DFT results

| Compound | System | Functional | Remark | Result |
|---|---|---|---|---|
| adsorbed IrCl(CO)₃ on Ir(111) with preadsorbed C₂H₅ at 3.9 per nm² | supercell area of 1.03 nm² | r2SCAN+rVV10//rev-vdW-DF2 | the same calculation in rev-vdW-DF2 missed its lab check on clean surfaces; the layer rearranges into a higher form than its reference, and a lower one may exist; an adsorbed state may be short-lived; it may split as it lands | adsorption energy, with more negative values meaning stronger binding -3.28 eV; ΔΔE_ads vs. clean surface (positive = weaker binding) 0.68 eV |
| amorphous indium gallium zinc oxide with an atomic ratio of In:Ga:Zn = 2:3:1 | O atom (bonded to 3 In; to 3 In and 1 Zn without the defect; 3.38 Å from the defect) at an O vacancy with one H 2.9 Å away (charge -1; as H on metal; the missing O was bonded to 2 In and 2 Ga; the metals nearest to the vacant site are Zn at 0.9 Å, In at 2.2 Å, In at 2.4 Å, Ga at 2.6 Å and Zn at 3.4 Å) | HSE06 on r2SCAN geometries | such values missed their lab check; a learned potential made the glass; metals trap two of the electrons, and in HSE06 such forms are almost never as stable as charge +1 | ¹⁷O quadrupolar coupling constant C_Q 6.28 MHz |